Calculated properties

- thermal (plasma-free) ALD of Pt on Pt(111), Pt(CH2CHCH2)2 + (CH3)2NNH2 chemistry, doses: 10 Pa for 2 s then 100 Pa for 10 s, with 5 s purges: a mean-field microkinetic model on RPBE//rev-vdW-DF2 (worse than guessing on published processes) (remark: this model missed its lab check; the precursor already loosens a ligand as it lands; the model has no sink for the precursor's carbon, so any that stays limits growth; unlimited, CVD-like growth from an endless supply of gas, with solid C favoured) net Pt atom uptake per ALD cycle at 200 °C 0.19 atoms/nm², net Pt atom uptake per ALD cycle at 300 °C 6.1 atoms/nm², net Pt atom uptake per ALD cycle at 400 °C 7.7 atoms/nm²